Computed values

Crystal, Space group, Method, Remark, per cent change in a-axis length for a unit-cell volume change of 1 per cent, Percent expansion of the c axis for 1% volume expansion
Ta2MoO6, No. 162, r2SCAN+U, "In frozen waves, with the same functional and other k-points, the mode nearest to the one at 556 cm⁻¹ lies at 501, so that frequency is doubtful", 0.18, 0.63